DFT results

crystal & space group & system & method & remark & result \\
\hline
BaNiS$_{2}$O$_{8}$ & R$\bar{3}$, no. 148 & on the lattice of BaNiSe2O8 & PBEsol & - & largest atomic spin magnetic moment 1.635 μB; optical transition energy (median) 10.12 eV \\
CdInGaGeN$_{4}$ & I$\bar{4}$, no. 82 & - & LAK & - & m$_{h}$* (harmonic average over directions) 0.350 m_e \\
PtSi$_{4}$ & Ccce, no. 68 & at 7.5 GPa & SCAN & - & DOS within ~0.2 eV of E$_{F}$ 0.096 states/eV per atom \\
Ruddlesden–Popper Sr3Ti2O7 & I4/mmm & -0.75% biaxial strain in the (100) plane & HSE06 & - & calculated minimum direct band gap 3.743 eV; strain energy per atom 1.705 meV per atom; mean in-plane stress σ$_{∥}$ (positive = tensile) -2.514 GPa \\
HfTi2Zn2Al2 & C2/m & +0.75% biaxial strain in the (001) plane & WC & - & DOS within ~0.4 eV of E$_{F}$ 0.762 states/eV per atom \\
Ti$_{5}$Co$_{4}$Cu & P4/mmm, no. 123 & - & SevenNet-0 (machine-learned potential) & - & cell volume per atom 13.4 Å^3/atom \\
In4AlP4As & R3m & - & r2SCAN & - & electron band mass 0.09 m_e \\
Nb2Ni & Fmmm & Fmm2 order & optB86b-vdW & doubtful: it includes the strain energy of another functional's geometry & configurational energy (Fmmm ordering taken as zero) -0.011 meV per atom \\